First-principles data

According to r²SCAN, Nb₅FeRu₁₀B₄ (space group P4/m, No. 83) has a n(Nb 4d) per atom summed over filled states of 4.0, a Nb 4d-band center vs. E_F (occupied states) of -2.99 eV, a n(Fe 3d) per atom summed over filled states of 6.4, a Fe 3d-band center vs. E_F (occupied states) of -3.67 eV, a n(Ru 4d) per atom summed over filled states of 7.2 and a Ru 4d-band center vs. E_F (occupied states) of -3.14 eV. At the r²SCAN level, LaNb(PO₄)₂(SO₄) (space group Cc, No. 9) shows a n(P 3p) per atom summed over filled states of 1.0, an occupied P 3p band center relative to the valence band maximum of -4.93 eV, a n(S 3p) per atom summed over filled states of 1.2, an occupied S 3p band center relative to the valence band maximum of -6.64 eV, a n(O 2p) per atom summed over filled states of 4.9 and an occupied O 2p band center relative to the valence band maximum of -2.99 eV. At the r²SCAN level, Th₂Cd₃Pb₃ (space group Pmmm, No. 47) shows a n(Th 6d) per atom summed over filled states of 3.3, a Th 6d-band center vs. E_F (occupied states) of -2.20 eV, a n(Th 5f) per atom summed over filled states of 0.5, a Th 5f-band center vs. E_F (occupied states) of -1.12 eV, a n(Cd 4d) per atom summed over filled states of 9.9 and a Cd 4d-band center vs. E_F (occupied states) of -9.08 eV. At the r²SCAN level, TlSrAlF₆ (space group Imma, No. 74) shows a n(F 2p) per atom summed over filled states of 5.7 and an occupied F 2p band center relative to the valence band maximum of -2.55 eV. According to r²SCAN+rVV10, Y3AuTe2 (space group Fddd) has a n(Y 4d) per atom summed over filled states of 2.1, an Y 4d-band center vs. E_F (occupied states) of -2.68 eV, a n(Au 5d) per atom summed over filled states of 9.5, an Au 5d-band center vs. E_F (occupied states) of -5.28 eV, a n(Te 5s) per atom summed over filled states of 1.6 and a Te 5s-band center vs. E_F (occupied states) of -12.33 eV. At the r²SCAN+rVV10 level, BaAlCl₅ (space group C2/c, No. 15) shows a n(Ba 5p) per atom summed over filled states of 6.0, an occupied Ba 5p band center relative to the valence band maximum of -10.85 eV, a n(Al 3p) per atom summed over filled states of 1.4, a n(Cl 3p) per atom summed over filled states of 5.6 and an occupied Cl 3p band center relative to the valence band maximum of -1.64 eV. At the r²SCAN+U level, YFePoO₆ (space group P3̄1c, No. 163) shows a n(Y 4d) per atom summed over filled states of 1.0, an occupied Y 4d band center relative to the valence band maximum of -2.85 eV, a n(Fe 3d) per atom summed over filled states of 5.6, an occupied Fe 3d band center relative to the valence band maximum of -5.50 eV, a n(Po 6p) per atom summed over filled states of 1.3 and an occupied Po 6p band center relative to the valence band maximum of -4.78 eV. According to r²SCAN+rVV10, C₈H₆Cl₂HgN₄ (space group P2/c, No. 13) has a n(Hg 5d) per atom summed over filled states of 10, an occupied Hg 5d band center relative to the valence band maximum of -5.05 eV, a n(C 2p) per atom summed over filled states of 2.5, an occupied C 2p band center relative to the valence band maximum of -5.60 eV, a n(N 2p) per atom summed over filled states of 3.4 and an occupied N 2p band center relative to the valence band maximum of -4.10 eV. At the r²SCAN level, CaCeF₆ (space group Fm3̄m, No. 225) shows a n(Ce 5d) per atom summed over filled states of 1.1, an occupied Ce 5d band center relative to the valence band maximum of -1.49 eV, a n(Ce 4f) per atom summed over filled states of 0.8, an occupied Ce 4f band center relative to the valence band maximum of -0.70 eV, a n(F 2p) per atom summed over filled states of 5.5 and an occupied F 2p band center relative to the valence band maximum of -0.72 eV. According to r²SCAN, Mn2Co5Ga3 (space group R-3m) has a n(Mn 3d) per atom summed over filled states of 5.7, a Mn 3d-band center vs. E_F (occupied states) of -2.35 eV, a n(Co 3d) per atom summed over filled states of 7.9, a Co 3d-band center vs. E_F (occupied states) of -1.81 eV, a n(Ga 4s) per atom summed over filled states of 1.2 and a Ga 4s-band center vs. E_F (occupied states) of -7.57 eV. According to r²SCAN+rVV10, CeCl3F (space group C2/m) has a n(Ce 5d) per atom summed over filled states of 1.4, an occupied Ce 5d band center relative to the valence band maximum of -2.84 eV, a n(Ce 4f) per atom summed over filled states of 0.9, an occupied Ce 4f band center relative to the valence band maximum of -1.36 eV, a n(Cl 3p) per atom summed over filled states of 5.2 and an occupied Cl 3p band center relative to the valence band maximum of -1.56 eV. At the r²SCAN level, Ca₂LaRh (space group Cmcm, No. 63) shows a n(La 5d) per atom summed over filled states of 2.4, a La 5d-band center vs. E_F (occupied states) of -1.69 eV, a n(La 4f) per atom summed over filled states of 0.2, a La 4f-band center vs. E_F (occupied states) of -2.17 eV, a n(Rh 4d) per atom summed over filled states of 8.6 and a Rh 4d-band center vs. E_F (occupied states) of -2.45 eV.